DFT results

A surface N atom (bonded to 2 H and Si, and to Hf of the adsorbate; 0.1 Å above the adsorbate-free surface's top heavy atom; one of 3 alike) beside the adsorbed product of the step Hf-N-H* + Ti(NMe2)4 → Hf-N-Ti(NMe2)3* + HNMe2 (earlier: HfCl4 binds at N-H and loses Cl as HCl, then NH3 replaces the grafted group's Cl with NH2, releasing HCl (three times)) on Si₃N₄(0001) (β phase, NH₂: 6.0 nm⁻², NH: 6.0 nm⁻²) (0.67 nm⁻² coverage) was studied in r2SCAN ΔSCF on r2SCAN+rVV10 geometries (remark: its lab check passed, but had no case like this; the product may have lower forms), where its core-level N 1s binding energy (from the vacuum level of the adsorbate-free surface, calibrated to one measured line) equals 402.20 eV, its core-level N 1s binding-energy shift (relative to the substrate's own line) equals 1.78 eV, its initial-state part of the N 1s shift (relative to the substrate's own line) equals 1.06 eV and its final-state (screening) part of the N 1s shift (relative to the substrate's own line) equals 0.72 eV.
Within HSE06 ΔSCF on r2SCAN+rVV10 geometries, an N atom (bonded to 2 C and Zr, and to Si of the surface) of intact adsorbed Zr(NMe2)4 on a-SiO₂ functionalized with OH at 4.1 groups/nm² (0.69 nm⁻² coverage) (remark: its lab check passed, but had no case like this; one small patch, and a learned potential made the glass; the surface is metastable, as it has a lower form; at best metastable, as a reacted form is lower) is found to have a core-level N 1s binding energy (from the vacuum level of the adsorbate-free surface, calibrated to one measured line) of 403.83 eV.
Within PBEsol ΔSCF on r2SCAN+rVV10 geometries, an N atom (in C8H25N4Zr; bonded to 2 C and Zr, and to Hf of the surface) of reacted Zr(NMe2)4 (turned into C8H25N4Zr (with H from the slab, on Hf and O)) on a-HfO₂ functionalized with OH at 6.7 groups/nm² (0.84 nm⁻² coverage) (remark: its lab check passed, but had no case like this; one small patch, and a learned potential made the glass; other products may be lower) is found to have a core-level N 1s binding energy (from the vacuum level of the adsorbate-free surface, calibrated to one measured line) of 402.55 eV.
Within r2SCAN ΔSCF on r2SCAN+rVV10 geometries, a surface N atom (bonded to 4 Ga; 0.8 Å below the surface's top heavy atom; N-Ga 1.91 to 1.96 Å; one of 3 alike) of GaN(0001), with H on three in four of the top Ga atoms (remark: its lab check passed, but had no case like this; the slab has an unscreened polarization field) is found to have a core-level N 1s binding energy (from the vacuum level, calibrated to one measured line) of 402.44 eV and a final-state (screening) part of the N 1s shift (relative to the substrate's own line) of 0.11 eV.
Within RPBE ΔSCF on r2SCAN+rVV10 geometries, a surface N atom (bonded to 5 Ti, and to Si of the adsorbate; level with the adsorbate-free surface's top heavy atom) beside intact adsorbed trisilylamine on bare TiN(100) (coverage 0.86 per nm²) (remark: its lab check passed, but had no case like this; at best metastable, as a reacted form is lower) is found to have a core-level N 1s binding energy (from the Fermi level, calibrated to one measured line) of 397.45 eV and a core-level N 1s binding-energy shift (relative to the substrate's own line) of 0.24 eV.
An N atom (bonded to 5 Ti at 2.01 to 2.12 Å; 3.0 Å from the defect's centre; 2.2 Å into the electrode from the electrode's outer plane) at F on N's site (in the electrode's outer plane) in a stack of TiN(001)/a-HfO₂/TiN(001) MIM structure with 5.2 added oxygen atoms per nm² was studied in PBEsol ΔSCF on r2SCAN geometries (remark: atoms' shifts narrowly missed their lab check; one small model of the interface; the stack has a lower, rebuilt form; includes a wider rearrangement of the stack; atoms move off their sites), where its core-level N 1s binding energy (from the Fermi level, calibrated to one measured line) equals 396.87 eV, its core-level N 1s binding-energy shift (relative to the mean line inside the electrode without the defect) equals -0.62 eV, its initial-state part of the N 1s shift (relative to the mean line inside the electrode without the defect) equals -0.58 eV and its final-state (screening) part of the N 1s shift (relative to the mean line inside the electrode without the defect) equals -0.04 eV.
An N atom (in C8H20N2Si; bonded to H, C and Si) of reacted SiH2(NHtBu)2 (split into C8H21N2Si (on Ru) and H (on Ru)) on bare (0001)-oriented ruthenium surface (0.63 nm⁻² coverage) was studied in RPBE ΔSCF on r2SCAN+rVV10 geometries (remark: its lab check passed, but had no case like this; other products may be lower), where its core-level N 1s binding energy (from the Fermi level, calibrated to one measured line) equals 397.87 eV.